DFT-r2SCAN gives an O atom (bonded to 4 Zn; 3.69 Å from the defect) at an O vacancy holding two H (charge +2; as one H on metal and a hydroxyl; the missing O was bonded to 1 Ga and 3 Zn; nearest metals Ga at 1.7 Å, Zn at 2.3 Å, Zn at 2.8 Å, Zn at 3.0 Å and Zn at 3.4 Å) in amorphous Ga-Zn mixed oxide with a molar Ga-to-Zn ratio of 1:2 (remark: not checked against measurements; a learned potential made the glass; without the cell's charged background, about 0.2 eV higher per unit of positive charge; with the core hole its sign may differ) an initial-state O 1s binding-energy shift (relative to its element's mean in the defect-free film) of 0.04 eV and an initial-state O 1s binding-energy shift (relative to the same atom without the defect) of 0.03 eV.
DFT-HSE06 predicts that V_N–Hf_Al in wurtzite AlN in P6₃mc, #186 (charge 0, spin 1, about Cs symmetry, nucleus: N with 4 Al at 1.90 to 1.93 Å and 1 Hf at 2.90 Å, 2.9 Å from the atom with the most spin) has an isotropic ¹⁴N hyperfine coupling a of 10.8 MHz, an axial ¹⁴N hyperfine coupling b (A∥ = a + 2b) of 1.10 MHz, a quadrupole coupling eQVzz/h of ¹⁴N of 0.59 MHz, a field-gradient asymmetry η of 0.06, a net spin on the atom (in its Voronoi cell) of 0.061 electrons and a net s spin on the atom (in its PAW sphere) of 0.007 electrons.
ωB97X-D3(BJ) predicts that the transition state of the gas-phase protolysis ScCp2Cl + N2H4 → Sc(NH2NH)CpCl + CpH (on the singlet potential energy surface) has a H-C distance (forming bond) of 1.31 Å and a H-C Mayer bond order (forming bond) of 0.58.
r²SCAN molecular dynamics gives one impact of a neutral 25 eV Xe atom on Cl-terminated Si₀.₅Ge₀.₅(100)-(2×1) (one Cl per dimer atom) (straight down the normal, aimed 0.53 Å off the Cl atom sitting 2.0 Å above the top and 1.22 Å off the Ge atom at the top, slab at 0 K, depth measured downward from the host's highest atom, negative above) (remark: one trajectory, not a mean) a distance from the projectile to its nearest atom (at 1.3 fs) of 4.06 Å, a distance from the projectile to its nearest atom (at 11.6 fs) of 3.44 Å, a distance from the projectile to its nearest atom (at 22.3 fs) of 2.81 Å, a distance from the projectile to its nearest atom (at 33.4 fs) of 2.25 Å, a distance from the projectile to its nearest atom (at 46.2 fs) of 2.04 Å and a distance from the projectile to its nearest atom (at 67.8 fs) of 2.22 Å.
HSE06 on r²SCAN geometries predicts that interstitial N at the core of the basal 30° Shockley partial dislocation with Si core atoms in SiC in P6₃mc, #186 (4H polytype, Burgers vector 1/3⟨1-100⟩, line along ⟨11-20⟩, glide plane (0001), core structure: glide set, with its core atoms paired along the line, one defect per 12.3 Å of line) (remark: the same calculation in r2SCAN missed its lab check in Si) has a binding energy to the dislocation (positive if they attract, Fermi level 0.72 eV above the valence band) of 2.84 eV and a binding energy to the dislocation (positive if they attract, Fermi level 2.96 eV above the valence band) of 1.99 eV.
DFT-r2SCAN gives a Cr_Si center in TiSi in Pnma, #62 (remark: not checked against measurements) a solution energy (against bulk Cr and bulk Si) of 2.73 eV.
DFT-r2SCAN gives a Zn atom (neighbours O at 1.91, 1.95 and 2.00 Å; H at 1.71 Å; nearest metal Ga at 2.82 Å; 1.71 Å from the defect) at an O vacancy holding one H (charge -1; as H on metal; the missing O was bonded to 2 In and 2 Zn; nearest metals Zn at 1.8 Å, In at 1.9 Å, In at 1.9 Å, Zn at 2.5 Å and Zn at 3.1 Å) in amorphous multicomponent oxide with In, Ga and Zn cations in a mole ratio of 5:1:6 (remark: such values missed their lab check; a learned potential made the glass; the structure isn't a minimum in HSE06; metals trap two of the electrons, and in HSE06 such forms are almost never as stable as charge +1; the sign means little, as η is near 1) a quadrupole coupling C_Q of ⁶⁷Zn of -20.8 MHz and a field-gradient asymmetry η of 0.90.
DFT-r2SCAN predicts that an O atom (bonded to 1 In, 1 Ga and 1 Zn; 2.76 Å from the defect) at interstitial H (charge +1; as a hydroxyl; nearest metals In at 2.7 Å, In at 2.7 Å, In at 2.7 Å, In at 3.2 Å and In at 3.2 Å) in amorphous multicomponent oxide with In, Ga and Zn cations in a mole ratio of 10:1:1 (remark: such values missed their lab check; a learned potential made the glass; the structure isn't a minimum in HSE06) has a quadrupole coupling C_Q of ¹⁷O of -4.25 MHz and a field-gradient asymmetry η of 0.85.
PBEsol on r²SCAN+rVV10 geometries gives a perovskite cell of 8 BaTiO₃ units with co-substitution of 3 Ba by Y and 3 Ti by Al (SQS, no configurational averaging, zero stress, space group: P1, pseudocubic axes: a ≤ b ≤ c) (remark: not checked against measurements) a mean Born effective charge of O along a of -2.79 e, a mean Born effective charge of O along b of -2.84 e and a mean Born effective charge of O along c of -2.81 e.
ωB97M-V without VV10//ωB97X-D3(BJ) gives gaseous Te(NH2)(NHtBu) (name: amido(tert-butylamido)tellurium) (remark: not checked against measurements) a mean static electronic polarizability of 16.2 Å³.
r²SCAN on r²SCAN+rVV10 geometries gives a surface Hf atom (bonded to 4 O, and to 2 O of the adsorbate; 0.7 Å below the adsorbate-free surface's top heavy atom) beside reacted hexafluoroacetylacetone (enol) (split into C5HF6O2 (on Hf and O) and H (on O)) on bare m-HfO₂(001) surface (coverage = 0.95/nm2) (remark: the surface is metastable, as it has a lower form; other products may be lower) a Bader charge of Hf (ground state) of 2.61 e and a Bader charge of Hf (with the core hole, counting its charge) of 2.75 e.
r²SCAN+rVV10 gives wurtzite GaN with Mg on 12.5% of the cation sites and Mo on 4.17% of the cation sites (stress-free, one quasi-random Ga40Mg6Mo2N48 cell, uniform polarization reversal through the layered hexagonal structure) (remark: not checked against measurements) a switching barrier of 331.4 meV per formula unit, an energy of the reversed state relative to the start, with the dopants left in place of 6.0 meV per formula unit and a spontaneous polarization (half the charge switched along c) of 130.0 μC/cm².
r²SCAN+rVV10//rev-vdW-DF2 gives the reaction Co(acac)2* + H* → Co(acac)* + Hacac* on Si-terminated CoSi2(111) precovered with 8.1 H per nm² (1.49 nm² cell, Hacac: acetylacetone (enol), acac: acetylacetonate) (remark: the same calculation in rev-vdW-DF2 missed its lab check on clean surfaces' barriers; the layer has a lower arrangement that the search missed; the barrier may be too high, as the path starts above the reactants' lowest state; DFT didn't follow the whole path; the clean surface's cell may differ in width; the clean surface's value is doubtful) an energy of the transition state less that on the clean surface, both relative to the gas of 0.78 eV.
r²SCAN+rVV10 predicts that Pt_2 cluster supported on a MoSe₂ monolayer (lowest-energy geometry found, no chemical reaction with the support) (remark: this method missed its lab check; the flat form isn't level) has a binding energy per atom against isolated adatoms (positive if bound) of 0.12 eV, an energy to detach one atom as an isolated adatom of 0.24 eV, an energy per atom relative to the bulk metal of 3.02 eV and a binding energy per atom against free atoms (positive if bound) of 3.09 eV.
HSE06 on r²SCAN geometries gives an O atom (bonded to 1 In and 2 Ga at 1.83 to 2.23 Å) in amorphous multicomponent oxide with In, Ga and Zn cations in a mole ratio of 2:1:3 (sample 4, generated by quenching, no defect introduced) (remark: such values missed their lab check; a learned potential made the glass) a quadrupole coupling C_Q of ¹⁷O of 4.23 MHz.
r²SCAN+rVV10 predicts that the reaction CoCp(CO)2 → Co(C5H5)(CO)* + CO (neutral ligand's displacement) on α-cristobalite SiO₂(101) surface with a single-silanol density of 4.9 nm⁻² (periodic surface cell, 1.63 nm²) has a Bader charge of the reacting O atom at the transition state of -1.45 e, a Bader charge of the reacting Co atom at the transition state of 0.79 e and a Bader charge of the reacting C atom at the transition state of 0.97 e.